Calculations on neutral interstitial nickel in Y-Ni-Bi compound Y5Ni2Bi (space group Fmmm) (32-atom supercell, referenced to the pure elements) with PET-OMat-S (machine-learned potential) yield a formation energy of 0.32 eV.
Calculations on the neutral carbon vacancy (site 4 of 4) in hafnium zirconium carbide Hf4Zr3C7 (space group R-3m) (42-atom supercell, referenced to the pure elements) with r²SCAN+SOC (remark: doubtful: it includes the strain energy of another functional's geometry) yield a formation energy of 1.25 eV.